Simulation summary

| Compound | Space group | System | Functional | Remark | Result |
|---|---|---|---|---|---|
| zirconia (ZrO$_2$) | P4$_2$/nmc | Ti$_{i}$ | HSE06 | this charge state isn't settled | nearest-neighbour Ti–O distance, charge state +4 1.89 Å; nearest-neighbour Ti–O distance, charge state +2 2.08 Å; nearest-neighbour Ti–O distance, charge state +1 2.13 Å; nearest-neighbour Ti–O distance, charge state 0 2.14 Å |
| ordered Hf$_{0.5}$Zr$_{0.5}$O$_2$ | P$\bar{1}$ | Ti$_{Zr}$, an ordered alloy | DD-RSH-CAM | this charge state isn't settled | nearest-neighbour Ti–O distance, charge state +2 1.90 Å; off-center displacement of Ti (charge state +2) 0.27 Å; nearest-neighbour Ti–O distance, charge state 0 1.86 Å; off-center displacement of Ti (charge state 0) 0.11 Å; nearest-neighbour Ti–O distance, charge state -1 2.02 Å; off-center displacement of Ti (charge state -1) 0.06 Å |
| beta-gallium oxide | - | Ti$_{Ga}$, on the 4i site with 6 O neighbours at a mean 2.00 Å | r2SCAN | - | nearest-neighbour Ti–O distance, charge state +1 1.89 Å; off-center displacement of Ti (charge state +1) 0.07 Å |
| rutile germanium dioxide | - | Ti$_{Ge}$ | DD-RSH-CAM | - | nearest-neighbour Ti–O distance, charge state +2 1.80 Å; off-center displacement of Ti (charge state +2) 0.32 Å; nearest-neighbour Ti–O distance, charge state +1 1.80 Å; off-center displacement of Ti (charge state +1) 0.19 Å; nearest-neighbour Ti–O distance, charge state 0 1.92 Å; off-center displacement of Ti (charge state 0) 0.00 Å |